tetragonal VTaN2 (space group P4/mmm) (at 10 GPa) was studied in PET-OMAD-S (machine-learned potential), where its cell volume per atom equals 9.3 Å3/atom.
Within PBEsol, rhombohedral LiNaSb2F12 (space group R-3m) is found to have a calculated bandgap of 4.90 eV.
Within PW91, tetragonal SnInCu6 (space group P4/mmm) is found to have a cell volume per atom of 14.5 Å3/atom.
Within Stillinger-Weber (force field), a sheet of MoSeTe (+2% biaxial strain in its plane) (remark: without LO-TO splitting) is found to have a highest phonon wavenumber at q = 0 (without LO–TO splitting) of 379 1/cm.
Within r2SCAN, MgTaNbO6 (space group P-421m) (-1.6% uniaxial strain along [001]) is found to have a minimum optical phonon frequency ω_min at the Γ point (imaginary modes negative) of -60.46 1/cm, an average ε∞ of 5.011, an isotropically averaged refractive index n(λ → ∞) of 2.239 and a birefringence (ne − no) of 0.094.
ZrTaN2 (space group P-3m1) was studied in PBEsol, where its calculated bandgap equals 0.00 eV.
Within PBEsol, orthorhombic Zn4AgMn3 (space group Cmmm) is found to have a crystallographic density Dx of 8.248 g/cm^3, an average distance from each atom to its closest neighbor of 2.600 Å, an a-axis lattice constant of 7.176 Å, a b lattice parameter of 7.826 Å, a unit-cell edge length c of 3.830 Å and an average Ag-site bond length (12 nearest neighbors) of 2.698 Å.
Within rVV10, orthorhombic Ge2SSe (space group Pmn2_1) (at 4.5 GPa) is found to have a cell volume per atom of 21.1 Å3/atom.